First-principles data

Crystal & Space group & System & Theory & Remark & Result & experimental value \\
\hline
Ti & Fm-3m & - & GGA-PBE & - & density 4.598 g/cm³; mean distance to the nearest neighbour 2.902 Å; lattice constant a 4.105 Å; mean distance from the Ti site to its 12 nearest neighbours 2.902 Å & Ti (fcc, Fm-3m): a = 4.116 Å (film, nanostructure, nanocrystalline, ECR plasma sputtered on NaCl, X-ray and electron diffraction); Ti (α, hexagonal, P63/mmc): density = 4.5 g/cm³ \\
calcium magnesium fluoride (CaMgF4) & Cmmm & uniaxial [100] strain of +3.6% & DFT-LDA & - & volume 13 Å³ per atom & - \\
RuCo2NiSi8 & C2/m & +0.5% biaxial strain in the (010) plane & GGA-PBE & - & energy relative to the unstrained cell 0.504 meV/atom; mean in-plane stress, positive in tension 1.115 GPa & - \\
Ge3N4 & P31c & - & r²SCAN & - & lattice constant a 8.223 Å; lattice constant c 5.945 Å; density 5.226 g/cm³; mean distance to the nearest neighbour 1.834 Å; shortest distance from Ge to its first shell of neighbours 1.826 Å; longest distance from Ge to its first shell of neighbours 1.851 Å & a = 8.196, c = 5.93 Å (α), density = 5.25 g/cm³ (α) \\
NbNiCo2 & P4/mmm & - & r²SCAN & - & density of states within about 0.2 eV of the Fermi level 0.321 states/eV per atom; mean Fermi velocity 3.654 10⁵ m/s; spin polarisation near the Fermi level -78.51 %; largest spin moment on one atom 0.625 μB & - \\
Mn2ZrSnO6 & R3 & - & GGA-PBEsol & - & lattice constant a 5.349 Å; lattice constant c 14.28 Å; density 5.853 g/cm³; mean distance to the nearest neighbour 2.057 Å & - \\
gallium aluminum phosphide (GaAlP2) & P-4m2 & ε_biax = +1.5% in the (001) plane & PBE+D4 & - & volume 20 Å³ per atom & - \\
tungsten molybdenum silicide (WMoSi4) & P2 & - & GGA-PBEsol & - & lattice constant a 4.574 Å; lattice constant b 6.590 Å; lattice constant c 7.931 Å; density 8.171 g/cm³; mean distance to the nearest neighbour 2.555 Å; β of the conventional cell 90.02 ° & - \\
platinum palladium nickel germanide (PtPdNi2Ge4) & Pm & ε_biax = -1% in the (001) plane & GGA-PBEsol & - & longest distance from Ni to its first shell of neighbours 2.471 Å; strain normal to the (001) plane 1.120 % & - \\
platinum antimonide (PtSb) & P6_3/mmc & initial structure: wurtzite & r²SCAN & doubtful & density of states within about 0.2 eV of the Fermi level 0.598 states/eV per atom; mean Fermi velocity 7.330 10⁵ m/s & - \\
CdO (cadmium monoxide) & P4_2/mnm & - & GGA-PBE & - & shear modulus (Hill average) 16.56 GPa; Young's modulus (Hill average) 46.54 GPa; elastic constant C11 89.17 GPa; elastic constant C12 68.08 GPa; elastic constant C13 78.69 GPa; elastic constant C33 134.5 GPa & - \\
hafnium zirconium sulfide (HfZrS4) & I4_1/a & - & PET-OMAD-S (machine-learned potential) & - & volume 20 Å³ per atom & - \\
YScGaN3 & Imm2 & - & GGA-PBE & - & calculated smallest direct gap 1.641 eV & - \\
AgNiAsBr & R3m & pressurized to 3 GPa & GGA-PBEsol & - & calculated band gap 0.0 eV & - \\
Nb3SnS6Se2 & Pm & - & r2SCAN+rVV10 & doubtful: it includes the strain energy of another functional's geometry & energy of formation -0.9 eV per atom & - \\
tantalum molybdenum vanadium carbide (Ta3MoVC5) & R3m & ε_biax = +0.5% in the (11-20) plane & GGA-PBEsol & - & density of states within about 0.2 eV of the Fermi level 0.449 states/eV per atom & - \\